Calculated properties

Compound & Space group & Functional & Remark & Energy of mixing from MgPb4Se5 and MgSn4Se5 in the C2/m structure [meV/atom] \\
\hline
Pb$_2$Sn$_2$MgSe$_5$ & No. 8 & r2SCAN+rVV10 & doubtful: it includes the strain energy of another functional's geometry & 1.661 \\
PbSn$_3$MgSe$_5$ & No. 8 & r2SCAN & - & 1.222 \\